ωB97M-V//r2SCAN+rVV10 with a CCSD(T) cluster correction run on am-SiO₂ with 4.1 F per nm² of surface, etch step (*O)SiF3 + H(g) → *O• + SiHF3(g) (H• breaking the last Si-O back bond, from the Si side; once the site has reacted with 2 HF), initial Si site coordination: 3 F at 1.56/1.57/1.57 Å + 1 O at 1.60 Å, A_cell = 1.45 nm² (remark: not checked against measurements; one patch of a glass that a learned potential made; one site of one small amorphous model; the surface is metastable, as it has a lower form) finished: adsorption energy before reaction (negative if bound) = 0.01 eV